Computed values

## Si2N• center near the Si3N4/Si(001) interface, 1.6 Å into the amorphous Si3N4 from interface 2, total charge 0, reaction: N• + H2 → N-H + H
r2SCAN + harmonic transition-state theory results
remark: one path at one site in one model; the bonds that change differ from those named; the released atom ends up bonded, not free; a carrier stays in the bands, so the reacting atoms have another charge; only H's modes are counted; no tunnelling; not checked against measurements
ratio of forward rate constants for H and D, k_f(H)/k_f(D), at 125 °C: 2.1
ratio of forward rate constants for H and D, k_f(H)/k_f(D), at 400 °C: 2.0
hydrogen-to-deuterium isotope effect on the backward reaction rate at 125 °C: 4.1
hydrogen-to-deuterium isotope effect on the backward reaction rate at 400 °C: 2.4

## C2H2 adsorbed on the Mo (110) facet
rev-vdW-DF2 results
ΔZPE of adsorption: 0.06 eV
sum of net atomic Bader charges over the adsorbate: -1.15 e
work-function difference between the surface with and without the adsorbate, one adsorbate per 1.12 nm²: -0.27 eV
highest harmonic vibrational frequency of the adsorbate: 2944 cm^-1

## SiH3SiH2SiH2(a) → SiH2SiH2(a) + SiH3(a) at the Si-terminated Mo3Si(110) surface
rev-vdW-DF2 results
TS bond distance of the cleaving Si–Si bond: 2.69 Å
TS imaginary mode frequency with a frozen slab (absolute value): 114 cm^-1
net charge on the adsorbate at the saddle point (Bader partitioning): -0.41 e
ΔZPE‡ (forward): -0.03 eV

## gas-phase dissociative ionization e⁻ + Fe(C4H6) → Fe⁺ + 1,3-C4H6 + 2 e⁻, ligand: butadiene
r2SCAN-D4//ωB97X-D3(BJ) results
remark: not checked against measurements; a ground state's spin is unsure
thermochemical threshold E_th(0 K): 9.33 eV

## wurtzite zinc oxide, Mo atom occupying a Zn lattice site (Mo_Zn), defects of charge +4 at 1×10²⁰ cm⁻³, no scattering by free electrons or holes, mean over crystal directions
PBEsol (partly with r2SCAN force constants) + T-matrix and Boltzmann transport results
remark: the same calculation in r2SCAN missed its lab check on dopants that give free carriers; the defect's scattering is probably a little low; the change in the bonds probably reaches beyond the atoms calculated; rough, as a distortion around the defect is nearly unstable
lattice thermal conductivity (LTC) at T = 200 K: 22.4 W m-1 K-1
lattice thermal conductivity (LTC) at T = 400 K: 13.7 W m-1 K-1
lattice thermal conductivity (LTC) at T = 600 K: 9.94 W m-1 K-1

## the aqueous cleavage of the Ge-Si bond of Ge(OSiH3)2(SiH3)-SiH3 (a cluster model of SiGe under its native oxide) by OH⁻, 3 further explicit waters, etchant at 1 mol/L, associative path
LC-ωPBE-D3(BJ)/SMD//B3LYP-D4 results
remark: this method missed its lab check; the change with temperature is unreliable; rough, as its top isn't a saddle; ωB97M-V's barriers for Ge and SiGe are far above those from measured etch rates
log10(k_Eyring/s⁻¹) per bond at 80 °C with 1 mol/L etchant: -1.3

## gaseous 2,2,2-trifluoroethanol (CF3CH2OH), C atom (bonded to 2 H, O and C), molecule in isolation
r2SCAN on r2SCAN+rVV10 geometries results
initial-state Bader charge of C (no core hole): 0.60 e
QTAIM charge of C in the presence of the core hole, including the hole's charge: -0.53 e

## RhCl(CO)2* + SiH3* → Rh(CO)2* + SiH3Cl* on Si-terminated RhSi(011) (MnP-type, b < a < c)
rev-vdW-DF2 results
remark: this method puts whole depositions too far uphill
reaction energy with each species adsorbed separately: 0.50 eV

## surface-fluorinated β-Ga2O3(010), 11.6 F nm⁻², ligand transfer F* + SiHCl(CH3)2 → H* + SiFCl(CH3)2, which hands H to a top Ga atom (originally bonded to 3 F and 2 O), 1.37 nm² supercell
r2SCAN+rVV10 results
remark: the surface is metastable, as it has a lower form
ZPVE correction to the activation barrier from the adsorbed state: -0.01 eV
zero-point energy correction to the transition-state energy, relative to the separated reactants: -0.01 eV
ZPVE correction to the adsorption energy before reaction: 0 eV
ZPE correction to the reaction energy (separated reactants → separated products): -0.01 eV

## amorphous-phase InGaZnO4, O atom (neighbours Ga at 1.85 Å (which has 4 O), Zn at 1.97 Å (4 O), Ga at 2.09 Å (5 O), Zn at 2.11 Å (6 O); 2.4 Å from the defect) at interstitial H (charge 0; as H on metal; nearest metals Zn at 1.7 Å, Ga at 2.2 Å, Zn at 2.8 Å, Ga at 2.8 Å and Ga at 3.0 Å)
LAK on r2SCAN geometries results
remark: a learned potential made the glass; this form is never the stable one in HSE06
¹⁷O isotropic hfcc: -29.1 MHz
principal ¹⁷O hyperfine coupling constant of smallest magnitude: -18.7 MHz
intermediate-magnitude ¹⁷O A-tensor principal component: -18.9 MHz
largest-magnitude ¹⁷O A-tensor principal component: -49.8 MHz

## gas-phase protolysis Ir(MeCp)(chd) + HCl → Ir(chd)Cl + MeCpH, MeCpH: 1-methylcyclopentadiene, chd: 1,3-cyclohexadiene
ωB97M-V//ωB97X-D3(BJ) results
remark: this method missed its lab check on activation energies
enthalpic barrier at 298 K from infinitely separated reactants along the singlet reaction path: 117.5 kJ mol⁻¹

## the reactant complex of the gas-phase abstraction WH2Cp2 + OH → WHCp2 + H2O, doublet
ωB97M-V//ωB97X-D3(BJ) results
remark: not checked against measurements; strong spin-orbit coupling is left out
298 K enthalpy referenced to the isolated reactants: -122.1 kJ mol⁻¹

## vapor-phase conversion of Pt(acac)2 and AlH3 into PtH(acac) and AlH2(acac) via exchange of ligands, acac: acetylacetonate
ωB97M-V//ωB97X-D3(BJ) results
remark: not checked against measurements; a far lower saddle may exist
enthalpic barrier at 298 K from infinitely separated reactants along the singlet reaction path: -25.2 kJ mol⁻¹

## gas-phase reaction [Cu(OH)]2 → 2 Cu(OH)
CCSD(T)//PBE0-D3(BJ) results
remark: not checked against measurements; a large T1 diagnostic
ΔH_diss(298 K): 218.5 kJ mol⁻¹

## cyclo[CH2CH2CHCHCH] adsorbed on Co/Si-terminated CoSi2(110)
rev-vdW-DF2 results
sum of net atomic Bader charges over the adsorbate: -0.67 e
work-function difference between the surface with and without the adsorbate, one adsorbate per 1.21 nm²: -0.59 eV
highest harmonic vibrational frequency of the adsorbate: 3084 cm^-1

## HfRuP in P-62m, hexagonal, Fuchs–Sondheimer p = 0, no grain-boundary scattering, averaged over orientations
PBEsol + a Boltzmann size-effect model results
remark: not checked against measurements; its bulk resistivity comes from a calculation that missed its lab check; the lattice has imaginary phonons at 295 K in one or more functionals; the mean free path is too short for Boltzmann transport to be reliable
thin-film resistivity at 295 K and 5 nm thickness: 336 uOhm cm
thin-film resistivity at 295 K and 10 nm thickness: 322 uOhm cm
thin-film resistivity at 295 K and 20 nm thickness: 315 uOhm cm
thin-film resistivity at 295 K and 50 nm thickness: 311 uOhm cm

## breaking of the Si-N bond by HF2⁻(aq) in SiN_x modeled as the cluster Si(NH2)2(OH)-NH2, 3 additional explicit water molecules, 1 M etchant, associative pathway, not the lowest path found
ωB97M-V/C-PCM//B3LYP-D4 results
remark: this method missed its lab check; ωB97M-V's Si-N barriers are far below those from measured etch rates
Gibbs energy of activation at 25 °C taken as the largest increase from the reactants or any preceding minimum: 46.0 kJ mol⁻¹

## Si(100)-(2×1), with one F on each dimer atom, etch step (*Si)2(*SiF)Si• + PF5(g) → (*Si)2(*SiF)SiF + PF4(g) (the dangling bond taking F from PF5), 1.18 nm² cell
r2SCAN+rVV10 results
ZPE correction to the reaction energy (separated reactants → separated products): -0.06 eV

## substitutional N at the S site in a freestanding 2H-MoS2 monolayer under a tensile biaxial strain of 4%
HSE06 hybrid DFT results
remark: not checked against measurements
formation energy for q = 0, chemical potentials from N2 gas and α-S: 2.54 eV

## decomposition of surface-bound OBO to surface-bound BO and oxygen adatom on Rh(211)
r2SCAN+rVV10//rev-vdW-DF2 results
remark: the same calculation in rev-vdW-DF2 missed its lab check; the barrier may be too low, as DFT didn't follow the whole path; the slab's lower magnetic state isn't used
barrier height from the adsorbed reactant to the transition state: 1.54 eV

## gas-phase reaction ScBr3 + H2O → ScBr2(OH) + HBr
transition-state theory on PBE0-D3(BJ) results
remark: not checked against measurements; the saddle lies below the separated products; the reactants first form a complex; the barrier from the reactants' complex may be much higher
log10 of the reaction frequency per molecule (s⁻¹) in 100 Pa of co-reactant at 200 °C: 4.2
log10 of the reaction frequency per molecule (s⁻¹) in 100 Pa of co-reactant at 300 °C: 4.8
log10 of the reaction frequency per molecule (s⁻¹) in 100 Pa of co-reactant at 400 °C: 5.2

## zinc-blende Al0.67Sc0.33N co-doped with 2.08% Ti on the cation sublattice and 2.08% C on the anion sublattice, fully relaxed, single Al31Sc16TiCN47 SQS
HSE06 on r2SCAN+rVV10 geometries results
remark: this method missed its lab check
theoretical band gap (counting any defect levels): 3.37 eV

## Cu self-diffusion in bulk fcc Cu
RPBE results
remark: the same calculation in r2SCAN missed its lab check
Q = E_f + E_m (E_f = 0 if no defect must form): 1.69 eV

## dimerized (100) surface of Si0.5Ge0.5 with (2×1) periodicity and one hydrogen atom adsorbed on each dimer atom, C atom (in C4H12HfO4; bonded to 3 H and O; C-O 1.40 Å; one of 3 alike) of reacted Hf(OMe)4 (inserted into a surface Ge-Si bond), surface coverage 0.82 nm⁻²
HSE06 ΔSCF on r2SCAN+rVV10 geometries results
remark: its lab check passed, but had no case like this; one random arrangement of the alloy; other products may be lower
BE(C 1s) relative to E_vac of the surface prior to adsorption (single-line experimental calibration): 291.19 eV